Computed values

With HSE06, we obtain for V2O (P-3m1, trigonal) a volume of 10 Å³/atom.
Calculations on ordered Hf0.2Ti0.8S2 (C2/m, monoclinic) (+1.6% isotropic strain within the (001) plane) with rVV10 yield an energy relative to the unstrained cell of 3.190 meV/atom and a mean in-plane stress, positive in tension of 1.562 GPa.
Calculations on Pb8SSe3Te4 (R-3m) with r²SCAN+rVV10+SOC (remark: doubtful: it includes the strain energy of another functional's geometry) yield a formation energy of -0.5 eV/atom.
With r²SCAN, we obtain for CdCu (P4/mmm, tetragonal) a density of 9.322 g/cm³, a mean distance to the nearest neighbour of 2.731 Å, a lattice constant a of 3.185 Å, a lattice constant c of 3.090 Å and a mean distance from the Cd site to its 12 nearest neighbours of 2.867 Å.
With HSE06, we obtain for In2Al2PAs3 (R3m) a calculated smallest direct gap of 1.271 eV.
With MACE-MPA-0 (machine-learned potential), we obtain for Zr2Tl (I4/mmm, tetragonal) a volume of 23 Å³/atom.
Calculations on CdZn3Hg2S5Se (Cm, monoclinic) with HSE06 yield a shortest distance from Hg to its first shell of neighbours of 2.526 Å and a longest distance from Hg to its first shell of neighbours of 2.625 Å.
With PBEsol, we obtain for La6LuScO2 (Fm-3m, cubic) (-0.5% isotropic strain within the (001) plane) a volume of 26 Å³/atom.
Calculations on RbCsSc2Se4 (P-6m2, hexagonal) (constrained to the RbCsSc2S4 lattice) with LDA (VWN) yield a calculated band gap of 1.0 eV.
Calculations on La4Sc (R-3m, rhombohedral) with HSE03 yield a calculated band gap of 0.0 eV.
Calculations on Nb8Hf (I4/mmm, tetragonal) (constrained to the Nb8V lattice) with r²SCAN yield a lowest optical phonon at the zone centre (negative if imaginary) of 94.84 cm⁻¹.
With r²SCAN+rVV10, we obtain for MoNiCu2 (P4mm, tetragonal) a formation energy of 0.1 eV/atom.